Computed values

[r²SCAN] Sc5Os4In (P4/m): magnetic moment = 0.00 μB per atom